First-principles data

r2SCAN + spin-orbit coupling run on alpha-ZnCl₂ finished: spin-orbit splitting energy Δ0 of the valence band = 0.094 eV, hole-band spin splitting = 0.00 meV, spin-splitting parameter α of the valence band = 0.05 eV Å, energy separation of the spin-split conduction bands = 0.00 meV
r2SCAN + spin-orbit coupling run on Sr₃SbCl₃ in Pm3̄m, #221 finished: spin-orbit splitting energy Δ0 of the valence band = 0.49 eV, hole-band spin splitting = 0.00 meV, spin-splitting parameter α of the valence band = 0.00 eV Å, split-off gap in the conduction band = 0.007 eV, energy separation of the spin-split conduction bands = 0.00 meV
r2SCAN + spin-orbit coupling run on MgZn₂S₃ in Cmc2₁, #36 finished: spin-orbit splitting energy Δ0 of the valence band = 0.062 eV, hole-band spin splitting = 0.00 meV, energy separation of the spin-split conduction bands = 0.00 meV
r2SCAN + spin-orbit coupling run on HgBeTe₂ in I4̄2d, #122 finished: spin-orbit splitting energy Δ0 of the valence band = 0.84 eV, hole-band spin splitting = 7 meV, spin-splitting parameter α of the valence band = 0.33 eV Å, energy separation of the spin-split conduction bands = 0.00 meV, conduction-band spin-splitting coefficient α = 0.11 eV Å
r2SCAN + spin-orbit coupling run on Sr₂CeHfAs₄ in P2/m, #10 finished: spin-orbit splitting energy Δ0 of the valence band = 0.13 eV, hole-band spin splitting = 0.00 meV, spin-splitting parameter α of the valence band = 0.00 eV Å, energy separation of the spin-split conduction bands = 0.00 meV, conduction-band spin-splitting coefficient α = 0.00 eV Å
r2SCAN + spin-orbit coupling run on Fr₂NaCoH₆ in P3̄m1, #164 finished: spin-orbit splitting energy Δ0 of the valence band = 0.065 eV, hole-band spin splitting = 0.00 meV, spin-splitting parameter α of the valence band = 0.00 eV Å, energy separation of the spin-split conduction bands = 0.00 meV, conduction-band spin-splitting coefficient α = 0.00 eV Å
r2SCAN + spin-orbit coupling run on LaSeF in P6₃/mmc, #194 finished: spin-orbit splitting energy Δ0 of the valence band = 0.44 eV, hole-band spin splitting = 0.00 meV, spin-splitting parameter α of the valence band = 0.00 eV Å, energy separation of the spin-split conduction bands = 0.00 meV, conduction-band spin-splitting coefficient α = 0.00 eV Å
r2SCAN + spin-orbit coupling run on wurtz-kesterite Li₂ZnGeSe₄ finished: spin-orbit splitting energy Δ0 of the valence band = 0.38 eV, hole-band spin splitting = 0.00 meV, spin-splitting parameter α of the valence band = 0.10 eV Å, energy separation of the spin-split conduction bands = 14 meV
r2SCAN + spin-orbit coupling run on NbMnCoAl in F-43m finished: spin-orbit splitting energy Δ0 of the valence band = 0.046 eV, hole-band spin splitting = 0.00 meV, spin-splitting parameter α of the valence band = 0.07 eV Å, energy separation of the spin-split conduction bands = 0.00 meV, conduction-band spin-splitting coefficient α = 0.07 eV Å
r2SCAN + spin-orbit coupling run on NaAu₃HfTe₄ in P4̄3m, #215 finished: spin-orbit splitting energy Δ0 of the valence band = 0.17 eV, hole-band spin splitting = 0.00 meV, energy separation of the spin-split conduction bands = 0.00 meV
r2SCAN + spin-orbit coupling run on γ-CuI in F-43m finished: spin-orbit splitting energy Δ0 of the valence band = 0.42 eV, hole-band spin splitting = 0.00 meV, energy separation of the spin-split conduction bands = 0.00 meV
r2SCAN + spin-orbit coupling run on CdZnGe2P4 in I-4 finished: spin-orbit splitting energy Δ0 of the valence band = 0.079 eV, hole-band spin splitting = 1 meV, spin-splitting parameter α of the valence band = 0.09 eV Å, energy separation of the spin-split conduction bands = 0.00 meV
r2SCAN + spin-orbit coupling run on BaAg₂Se₂ in P3̄m1, #164 finished: spin-orbit splitting energy Δ0 of the valence band = 0.21 eV, hole-band spin splitting = 0.00 meV, spin-splitting parameter α of the valence band = 0.00 eV Å, energy separation of the spin-split conduction bands = 0.00 meV, conduction-band spin-splitting coefficient α = 0.00 eV Å
r2SCAN + spin-orbit coupling run on Y₂Se₃ in C2/m, #12 finished: spin-orbit splitting energy Δ0 of the valence band = 0.42 eV, hole-band spin splitting = 0.00 meV, spin-splitting parameter α of the valence band = 0.00 eV Å, energy separation of the spin-split conduction bands = 0.00 meV, conduction-band spin-splitting coefficient α = 0.00 eV Å
r2SCAN + spin-orbit coupling run on ordered Mg₀.₅Hg₀.₂₅Zn₀.₂₅Se in I4̄2m, #121 finished: spin-orbit splitting energy Δ0 of the valence band = 0.34 eV, hole-band spin splitting = 1 meV, spin-splitting parameter α of the valence band = 0.11 eV Å, energy separation of the spin-split conduction bands = 0.00 meV
r2SCAN + spin-orbit coupling run on CsBaRhH₆ in F4̄3m, #216 finished: spin-orbit splitting energy Δ0 of the valence band = 0.17 eV, hole-band spin splitting = 0.00 meV, energy separation of the spin-split conduction bands = 0.00 meV
r2SCAN + spin-orbit coupling run on K₂MgSiSe₄ in I4̄2m, #121 finished: spin-orbit splitting energy Δ0 of the valence band = 0.20 eV, hole-band spin splitting = 0.00 meV, energy separation of the spin-split conduction bands = 0.00 meV
r2SCAN + spin-orbit coupling run on LaScF₆ in Fm3̄m, #225 finished: spin-orbit splitting energy Δ0 of the valence band = 0.031 eV, hole-band spin splitting = 0.00 meV, spin-splitting parameter α of the valence band = 0.00 eV Å, energy separation of the spin-split conduction bands = 0.00 meV, conduction-band spin-splitting coefficient α = 0.00 eV Å
r2SCAN + spin-orbit coupling run on Cu₂SiSe₃ in Cc, #9 finished: spin-orbit splitting energy Δ0 of the valence band = 0.11 eV, hole-band spin splitting = 4 meV, spin-splitting parameter α of the valence band = 0.21 eV Å, energy separation of the spin-split conduction bands = 1 meV, conduction-band spin-splitting coefficient α = 0.15 eV Å
r2SCAN + spin-orbit coupling run on Cu₂MgGeSe₄ in I4̄2m, #121 finished: spin-orbit splitting energy Δ0 of the valence band = 0.13 eV, hole-band spin splitting = 0.00 meV, energy separation of the spin-split conduction bands = 1 meV, conduction-band spin-splitting coefficient α = 0.15 eV Å
r2SCAN + spin-orbit coupling run on ordered Hg₀.₅Zn₀.₅Te in I4̄2d, #122 finished: spin-orbit splitting energy Δ0 of the valence band = 0.81 eV, hole-band spin splitting = 1 meV, spin-splitting parameter α of the valence band = 0.16 eV Å, energy separation of the spin-split conduction bands = 0.00 meV, conduction-band spin-splitting coefficient α = 0.12 eV Å
r2SCAN + spin-orbit coupling run on K₂SeBr₆ in Fm3̄m, #225 finished: spin-orbit splitting energy Δ0 of the valence band = 0.27 eV, hole-band spin splitting = 0.00 meV, spin-splitting parameter α of the valence band = 0.00 eV Å, energy separation of the spin-split conduction bands = 0.00 meV, conduction-band spin-splitting coefficient α = 0.00 eV Å
r2SCAN + spin-orbit coupling run on Mg₂ZnSe₂S in Cmc2₁, #36 finished: spin-orbit splitting energy Δ0 of the valence band = 0.28 eV, hole-band spin splitting = 3 meV, spin-splitting parameter α of the valence band = 0.13 eV Å, energy separation of the spin-split conduction bands = 0.00 meV
r2SCAN + spin-orbit coupling run on K₃La₂YSe₆ in C2/m, #12 finished: spin-orbit splitting energy Δ0 of the valence band = 0.38 eV, hole-band spin splitting = 0.00 meV, spin-splitting parameter α of the valence band = 0.00 eV Å, energy separation of the spin-split conduction bands = 0.00 meV, conduction-band spin-splitting coefficient α = 0.00 eV Å